{"formula": "chlorine replacing ruthenium at a Σ5 (210)[001] symmetrical tilt boundary in CsCl-structured RuAl", "case": "areal solute density 0.84 atoms/nm²", "xc": "r²SCAN", "remark": "not checked against measurements", "segregation energy from the same sort of site in bulk RuAl (negative if bound) (most stable site) [eV]": -1.38}